DFT results

Crystal & System & Method & Remark & Result \\
\hline
substitutional fluorine impurity (F_O) in amorphous InGaZnO$_{4}$ prepared by melt quenching at 270 K/ps & O site with bond lengths of 1.87, 1.98 Å (O–Zn) and 2.08, 2.22 Å (O–In) before defect formation, ε$_{F}$ at the CBM, μ = ½E(F$_{2}$) and ½E(O$_{2}$) & HSE06 & a learned potential made the glass; not checked against measurements; one site in one model; includes a lasting rearrangement of the glass & E$_{form}$, charge state -1 0.84 eV \\
one N atom replacing one O atom in amorphous In-Zn oxide (In:Zn atomic ratio 5:1) & on a threefold O site with In neighbors at 2.04, 2.07 and 2.11 Å in the pristine host, Fermi energy at the conduction band edge, with respect to ½N$_{2}$ and ½O$_{2}$ & DD-PBE0 & a learned potential made the glass; not checked against measurements, and a related check on crystals missed; a single hole may be bound too weakly; one site in one model & E$_{form}$, charge state 0 4.71 eV \\
Rh(cyclo[CCHCHCHCH])(CO)2 adsorbed on Rh(211) & - & RPBE//rev-vdW-DF2 & the same calculation in rev-vdW-DF2 missed its lab check & E$_{f}$ (vs. Rh(s), CH$_{4}$(g), H$_{2}$O(g), H$_{2}$(g)) 8.74 eV \\
Mo(CO)2(NO) adsorbed on Mo(111) & - & rev-vdW-DF2 & this method missed its lab check & energy of formation from Mo(s), CH$_{4}$(g), H$_{2}$O(g), NH$_{3}$(g) and H$_{2}$(g) 2.50 eV \\
adsorbed CH$_{3}$N(CH$_{2}$)CH$_{2}$CH(CH$_{3}$)O on the Ni-terminated (100) surface of δ-Ni$_{2}$Si (axis convention b < a < c) & - & optB88-vdW//rev-vdW-DF2 & the same calculation in rev-vdW-DF2 missed its lab check & formation energy ΔE$_{f}$ with respect to gaseous CH$_{4}$, NH$_{3}$, H$_{2}$O and H$_{2}$ 3.18 eV \\
interstitial oxygen in amorphous indium gallium zinc oxide (In:Ga:Zn = 3:2:1) & at a site where it rests at charge 0 as a peroxide ion, with O bonded to In at 2.11 Å, In at 2.34 Å, In at 2.56 Å, and O bonded to In at 2.17 Å, In at 2.26 Å, In at 2.31 Å, Fermi level at the conduction band minimum, against ½O2 & r2SCAN & a learned potential made the glass; not checked against measurements, and a related check on crystals missed; one site in one model & E$_{form}$, charge state 0 0.97 eV \\
CH3NCH adsorbed on Sc/Si-terminated ScSi(010) (axes c < a < b) & - & optB88-vdW//rev-vdW-DF2 & the same calculation in rev-vdW-DF2 missed its lab check & formation energy relative to CH$_{4}$(g), NH$_{3}$(g) and H$_{2}$(g) 1.69 eV \\
Co(cyclo[C(CHCH3)CHCHCHCH])(EtCp) adsorbed on Co(0001) & - & rev-vdW-DF2 & this method missed its lab check & E$_{form}$ (ref. Co(s), CH$_{4}$(g), H$_{2}$(g)) 12.51 eV \\
Co(NO) adsorbed on Co/Si-terminated CoSi(100) & - & optB88-vdW//rev-vdW-DF2 & the same calculation in rev-vdW-DF2 missed its lab check & E$_{f}$ (vs. Co(s), NH$_{3}$(g), H$_{2}$O(g), H$_{2}$(g)) 2.15 eV \\
SiClN(CH$_{3}$)$_{2}$ adsorbed on C49 TiSi$_{2}$(021) with Si termination (a < c < b setting) & - & RPBE//rev-vdW-DF2 & the same calculation in rev-vdW-DF2 missed its lab check & formation energy relative to CH$_{4}$(g), NH$_{3}$(g), SiH$_{4}$(g), HCl(g) and H$_{2}$(g) 1.11 eV \\
one F atom replacing one O atom in amorphous Ga-Zn oxide (Ga:Zn atomic ratio 5:1) & O site with bond lengths of 1.90, 1.92 Å (O–Ga) and 2.01, 2.12 Å (O–Zn) before defect formation, ε$_{F}$ at the CBM, μ = ½E(F$_{2}$) and ½E(O$_{2}$) & HISS & a learned potential made the glass; not checked against measurements; one site in one model & E$_{form}$, charge state +1 0.54 eV; E$_{form}$, charge state -1 0.09 eV \\
interstitial O in amorphous In-Ga oxide (In:Ga = 2:1) & at a site where it rests at charge 0 as a peroxide ion, with O bonded to In at 2.15 Å, In at 2.15 Å, and O bonded to Ga at 1.93 Å, In at 2.30 Å, Fermi level at the conduction band minimum, against ½O2 & DD-PBE0 & a learned potential made the glass; not checked against measurements, and a related check on crystals missed; a single hole may be bound too weakly; one site in one model & E$_{form}$, charge state -1 0.88 eV \\
C(CH$_{2}$CH$_{3}$)CH$_{2}$CH$_{2}$CH$_{2}$CH$_{2}$CH$_{2}$ ring adsorbed on Ru(10-15) & - & r²SCAN+rVV10//rev-vdW-DF2 & the same calculation in rev-vdW-DF2 missed its lab check & formation energy relative to CH$_{4}$(g) and H$_{2}$(g) 4.72 eV \\
atomic Cu adsorbed on Al-terminated θ-CuAl2(001) precovered with 4.1 CH3 per nm² & lateral cell area: 1.46 nm² & RPBE//rev-vdW-DF2 & the same calculation in rev-vdW-DF2 missed its lab check on clean surfaces; the surface itself rearranges; an adsorbed atom has sunk below the surface & formation energy, Cu(s) reference -0.20 eV; ΔE$_{ads}$ relative to the clean surface (positive = weaker adsorption) -0.52 eV \\
H interstitial near the amorphous HfO$_{2}$/amorphous InGa$_{3}$Zn$_{2}$O$_{8}$ interface & host a-InGa$_{3}$Zn$_{2}$O$_{8}$, depth from interface 2: 1.2 Å, bonded neighbors: 1 O at q = +1, 2 Zn at q = -1, Fermi level: VBM of a-InGa$_{3}$Zn$_{2}$O$_{8}$, reservoir: H$_{2}$ molecules & r2SCAN & one site in one model; not converged with the cell's size; not checked against measurements & E$_{form}$(q = -1) 2.79 eV \\
N_O in amorphous In-Ga-Zn-O (In:Ga:Zn = 2:1:3) & O site with bond lengths of 1.94, 1.97 Å (O–Zn) and 2.12, 2.27 Å (O–In) before defect formation, ε$_{F}$ at the CBM, μ = ½E(N$_{2}$) and ½E(O$_{2}$) & r2SCAN & a learned potential made the glass; not checked against measurements, and a related check on crystals missed; a single hole may be bound too weakly; one site in one model & E$_{form}$, charge state 0 4.72 eV \\